Formula & Space group & Theory & Formation enthalpy [eV atom⁻¹] \\
\hline
SrCaCu2As2 & P-3m1 & PBEsol & -0.82 \\